Formula; Symmetry; Case; Functional; Workfunction [eV]
B2 RuSi (110) surface; -; thickness t = 6.1 Å; GGA-PBE; 4.91
MnP-type PdSi; Pnma; (100) surface, 5.6 Å film; GGA-PBE; 4.91
NiIn2; I4/mcm; (101) surface, 8.4 Å film; GGA-PBEsol; 4.13
ZrHfC2 (10-10) surface; R-3m; thickness t = 4.7 Å; GGA-PBEsol; 3.90